When ScSiS3 (P-31m, #162) is calculated with G₀W₀@r²SCAN, with spin-orbit coupling where it matters, at 300 K, the hole DOS effective mass (G0W0) is 4.51 m₀.

When SiC (Pbca, #61) is calculated with G₀W₀@r²SCAN, with spin-orbit coupling where it matters, at 300 K, the hole DOS effective mass (G0W0) is 0.89 m₀.